Within ωB97M-V//ωB97X-D3(BJ), the gas-phase ligand exchange Ir(acac)(CO)2 + AlCl3 → IrCl(CO)2 + Al(acac)Cl2 (acac: acetylacetonate) (remark: not checked against measurements) is found to have a H(TS) − ΣH(isolated starting reactants) at 298 K for step 2 of 2 on the singlet path of -131.2 kJ/mol.